{"formula": "bare W(110) versus amorphous SiO2 with 4.1 OH per nm²", "case": "initial uptake of HfCl4 after the inhibitor CF3COOH (100 Pa; a layer with a one-molecule gap in each cell wherever it stays), precursor at 10 Pa", "xc": "transition-state theory on rev-vdW-DF2//r²SCAN+rVV10 (no better than guessing on published processes)", "remark": "this method missed its lab check on sticking probabilities; first steps on ideal surfaces, not a film's selectivity; one patch of a glass that a learned potential made; the slab has a lower form; this approach missed its lab check on selectivity; uptake on W(110) is rough", "lg of the substrate-to-substrate uptake rate ratio, W(110) divided by SiO₂, T = 150 °C": 0.1}
{"formula": "tetragonal (P42/nmc) ZrO2 with Fe on 6.25% of the cation sites and compensating vacancies on 1.56% of the O sites", "case": "stress-free, one quasi-random Zr30Fe2O63 cell", "xc": "r2SCAN", "remark": "not checked against measurements; the cell is held, and may deform if free", "mean optical dielectric constant": 5.12}
{"formula": "OH⁻-induced rupture of the Si–F bond of SiH₃-F in aqueous media", "case": "1 M etchant, 3 more waters treated explicitly, associative channel", "xc": "B3LYP-D4/C-PCM", "remark": "this method missed its lab check; rough, as its top isn't a saddle", "rise in G at 25 °C evaluated between the same two points as the ωB97M-V barrier [kJ/mol]": 32.4}
{"formula": "a 4-layer stack of InSe in AbbA BccB CbbC BaaB stacking", "case": "sites lettered from the bottom, anions in capitals", "xc": "LDA", "remark": "not checked against measurements", "distance between neighboring atomic planes at the interface of layers 1 and 2 from the bottom [Å]": 2.876, "distance between neighboring atomic planes at the interface of layers 2 and 3 from the bottom [Å]": 2.953, "distance between neighboring atomic planes at the interface of layers 3 and 4 from the bottom [Å]": 2.877}
{"formula": "aqueous-phase B–O bond scission by H2O, assisted by HF, in the B(OH)₂–OSi(OH)₃ cluster model of borosilicate glass", "case": "1 M etchant, 3 more waters treated explicitly, associative channel", "xc": "B3LYP-D4/C-PCM", "remark": "this method missed its lab check", "rise in G at 25 °C evaluated between the same two points as the ωB97M-V barrier [kJ/mol]": 46.6}
{"formula": "O atom adsorbed on the surface of a freestanding 1T-SnS₂ monolayer", "xc": "rev-vdW-DF2", "remark": "the same atoms are lower as another defect; not checked against measurements", "binding energy of the free neutral atom to the sheet (positive if bound) [eV]": 3.97}
{"formula": "an O vacancy near the interface of amorphous SiO2 on amorphous InGaZnO4 (model 2)", "case": "0.4 Å into the amorphous SiO2 from interface 1, at a site bonded to 2 In + 1 Si", "xc": "HSE06", "remark": "one site in one model; a metastable level; includes a wider rearrangement of the stack; this method missed its lab check", "thermodynamic transition level ε(+1/0) relative to the valence band maximum of amorphous SiO₂ [eV]": 2.83, "(+1/0) charge transition level below the CBM of amorphous SiO₂ [eV]": 4.64}
{"formula": "iPrOH adsorbed on dried amorphous SiO2, with strained, exposed Si and 1.4 free OH per nm²", "case": "0.69 intact molecules per nm²", "xc": "RPBE-D3//r²SCAN+rVV10", "remark": "the same calculation in r2SCAN+rVV10 missed its lab check; one small patch, and a learned potential made the glass; the surface is metastable, as it has a lower form; at best metastable, as a reacted form is lower in r2SCAN+rVV10", "E_ad (negative values indicate attraction to the surface) [eV]": -1.21}
{"formula": "V_Y on the Si/Y-terminated (001) surface of CrB-type YSi", "case": "without surface reconstruction", "xc": "RPBE", "remark": "not checked against measurements; this ideal face wouldn't be stable in equilibrium", "effective formation energy at 300 °C relative to the stoichiometric bulk crystal [eV]": 0.93}
{"formula": "m-ZrO₂ (P21/c) with 12.5 cat.% Ge clustered on adjacent cation sites", "case": "unstrained Zr₂₈Ge₄O₆₄ supercell", "xc": "r²SCAN+rVV10", "remark": "the monoclinic phase is strongly distorted", "average Born effective charge of Ge [e]": 4.51, "average Born effective charge of Zr [e]": 5.28, "average Born effective charge of O [e]": -2.59}
{"formula": "gas-phase oxidative addition Ru(chd)(CO)2 + SiH2Cl2 → Ru(SiH2Cl)(chd)Cl(CO)2", "case": "chd: 1,3-cyclohexadiene", "xc": "transition-state theory with Eckart tunneling on ωB97M-V//ωB97X-D3(BJ)", "remark": "this method missed its lab check on rates; part of the path wasn't followed, so the barrier may be higher; overstated, as the saddle lies below the reactants; may be far slower at low pressure", "common logarithm of the high-pressure limiting rate coefficient in cm³ molecule⁻¹ s⁻¹ at 100 °C": -14.0, "common logarithm of the high-pressure limiting rate coefficient in cm³ molecule⁻¹ s⁻¹ at 200 °C": -14.5, "common logarithm of the high-pressure limiting rate coefficient in cm³ molecule⁻¹ s⁻¹ at 300 °C": -14.7, "common logarithm of the high-pressure limiting rate coefficient in cm³ molecule⁻¹ s⁻¹ at 400 °C": -14.9}
{"formula": "wurtzite ZnO with Si on 4.17% of the cation sites and compensating vacancies on 4.17% of the cation sites", "case": "stress-free, one quasi-random Zn44Si2O48 cell, single domain", "xc": "r²SCAN+rVV10", "clamped-ion piezoelectric constant e33 [C m⁻²]": -0.64, "piezoelectric tensor component e33, internal-displacement contribution [C m⁻²]": 1.90, "clamped-ion elastic modulus C33 [GPa]": 315}
{"formula": "tetragonal ordered Ge₀.₂₅Si₀.₇₅", "sg": "P-4m2, no. 115", "case": "beryllium-for-silicon substitution, chemically ordered alloy, 2g lattice site, coordination shell of 2 Si and 2 Ge with mean radius 2.38 Å", "xc": "DD-RSH-CAM", "remark": "a further charge may be stable; this method missed its lab check", "maximum stable charge state, q_max [e]": 0.00, "lowest stable charge state [e]": -2}
{"formula": "pristine Si–Co–Si trilayer-terminated CoSi₂(111)", "case": "(dimethylamino)trimethylsilane adsorbed, 1.10 nm² periodic slab model", "xc": "r²SCAN+rVV10", "remark": "not checked against measurements", "molecular adsorption energy (negative if bound) [eV]": -1.11}
{"formula": "tetragonal Al₃Ti (titanium trialuminide)", "sg": "I4/mmm, no. 139", "case": "magnesium-for-titanium substitution, D0₂₂ phase", "xc": "PBEsol", "remark": "not checked against measurements", "defect formation energy relative to the lowest-energy Mg site at the Al-rich limit where a native defect becomes spontaneous [eV]": 0.00, "defect formation energy relative to the lowest-energy Mg site at the Ti-rich limit where a native defect becomes spontaneous [eV]": 1.32, "formation energy relative to the most stable Mg site, at the midpoint of the chemical potential range [eV]": 0.07}
{"formula": "single Mo atom inserted into an organosilicate glass network (SiCOH) with a 2:3 ratio of methyl groups to Si atoms", "case": "net charge +1, mean of per-cell minimum-energy sites", "xc": "r2SCAN", "remark": "the glass is a bond-switching model", "Bader effective charge of Mo, positive for electron loss [e]": 1.32, "total spin moment of the cell [Bohr magnetons]": 3.5}
{"formula": "amorphous ternary oxide containing indium and zinc in a mole ratio of 1 to 3", "case": "O atom (bonded to 2 In and 2 Zn at 1.92 to 2.43 Å), quenched, defect-free, sample ID 3", "xc": "r²SCAN with semicore states", "remark": "such values missed their lab check; a learned potential made the glass", "¹⁷O quadrupole coupling C_Q (eQV_zz/h) [MHz]": -2.43}
{"formula": "β-phase Si₃N₄(0001) with surface group densities of 6.0 nm⁻² (NH₂) and 6.0 nm⁻² (NH)", "case": "reaction N-H* + AlMe2(OiPr) → N-AlMe(OiPr)* + CH4 (first ligand exchange), 1.50 nm² simulation cell", "xc": "r²SCAN+rVV10", "remark": "this method missed its lab check on barriers", "activation energy from the adsorbed state [eV]": 1.38, "energy of the transition state above the separated reactants [eV]": -0.46, "reverse activation barrier measured from the adsorbed final state [eV]": 1.22}
{"formula": "cubic CoAl (cobalt aluminide)", "sg": "Pm-3m, no. 221", "case": "free-standing (110) nanofilm (thickness 0.2 nm), 1 monolayer", "xc": "r²SCAN on rescaled PBEsol geometries", "remark": "this method missed its lab check on elements' work functions", "WF [eV]": 4.35}
{"formula": "calcium- and titanium-codoped wurtzite AlN, with 8.33% and 8.33% of cation sites occupied, respectively", "case": "(0001) film, -1% biaxial strain, one Al₄₀Ca₄Ti₄N₄₈ SQS, single-domain", "xc": "PBEsol", "remark": "not checked against measurements", "piezoelectric constant e33 [C m⁻²]": 1.55, "piezoelectric constant e31 [C m⁻²]": -0.62, "piezoelectric constant e15 [C m⁻²]": -0.41, "effective thin-film piezoelectric coefficient e31,f [C m⁻²]": -1.24}
{"formula": "wurtzite gallium nitride", "case": "gallium-site vacancy adjacent to hydrogen at an interstitial site, spin state with total moment 1 μB for defect charge -1 and 0 μB for defect charge -2", "xc": "HISS", "remark": "this method missed its lab check", "(-2/-1) double acceptor level above the valence band [eV]": 2.18, "(-2/-1) double acceptor level below the conduction band [eV]": 1.88}
{"formula": "substitutionally doped 2H-WS₂ (P63/mmc, V on W, site fraction 12.5%, N_V = 2.3×10²¹ cm⁻³)", "case": "neutral dopants periodically arranged in the layered bulk, cell fixed to the undoped r2SCAN+rVV10 one, spin-orbit interaction omitted", "xc": "HSE06 on r²SCAN+rVV10 geometries", "remark": "not checked against measurements", "vanadium character of the conduction band edge [%]": 13, "E_c(minority spin) − E_c(majority spin) [eV]": 0.128}
{"formula": "aqueous cleavage of the Si-O bond of Si(OH)2-O in the ring Si(OH)2O(Si(OH)2O)3 (a cluster model of SiO2) by HF", "case": "3 extra explicit H2O, [etchant] = 1 M, associative alternative to the lowest pathway found", "xc": "LC-ωPBE-D3(BJ)/SMD//B3LYP-D4", "remark": "this method missed its lab check", "activation free energy at 25 °C (largest rise from the reactants or any earlier minimum) [kJ/mol]": 62.3}
{"formula": "Ir(EtCp)(cod) adsorbed on Al/Ir-terminated IrAl(110)", "case": "cod: 1,5-cyclooctadiene", "xc": "rev-vdW-DF2", "remark": "this method missed its lab check on binding energies", "adsorption Gibbs free energy ΔG_ads(T, p) at T = 200 °C and p = 10 Pa, harmonic approximation [eV]": 0.40, "adsorption Gibbs free energy ΔG_ads(T, p) at T = 300 °C and p = 10 Pa, harmonic approximation [eV]": 0.69, "adsorption Gibbs free energy ΔG_ads(T, p) at T = 400 °C and p = 10 Pa, harmonic approximation [eV]": 0.97}